Simulation summary

Within DD-RSH-CAM, Se_F in YSeF [P21/m] (2e (0.55, 0.25, 0.04)) is found to have a (−1/+1) charge transition level above the VBM of 1.84 eV and a (−1/+1) charge transition level below the CBM of 1.87 eV.